Computed values

cubic Be$_8$BC$_3$ [Pm$\bar{3}$m, no. 221]; r²SCAN; B$_0$ 189 GPa